Crystal, System, Theory, Remark, Result
O interstitial near the interface between Al2O3 and As-terminated In0.5Ga0.5As(001), "8.6 Å into the In0.5Ga0.5As from interface 1, the upper As-terminated (001) face of In0.5Ga0.5As against Al2O3, bonded to 1 As + 1 Ga at charge 0, bonded to 2 Ga + 2 In at charge -2", HSE06, one site in one model; one charge is only metastable; its depth differs with its charge; this method missed its lab check, transition level above valence band of In0.5Ga0.5As (0/-2) 1.10 eV; transition level below conduction band of In0.5Ga0.5As (0/-2) -0.58 eV; transition level above valence band of amorphous Al2O3 (0/-2) 5.15 eV; transition level below conduction band of amorphous Al2O3 (0/-2) 0.28 eV
Ga-vacancy defect near the interface of a pseudomorphically strained In0.5Ga0.5As epilayer on InP(001), "5.2-Å depth into In0.5Ga0.5As relative to interface 1, bonded to 4 As atoms", HSE06, one site in one model; one charge is only metastable; this method missed its lab check, transition level above valence band of In0.5Ga0.5As (-2/-3) 0.54 eV; transition level below conduction band of In0.5Ga0.5As (-2/-3) -0.03 eV; transition level above valence band of InP (-2/-3) 1.01 eV; transition level below conduction band of InP (-2/-3) 0.31 eV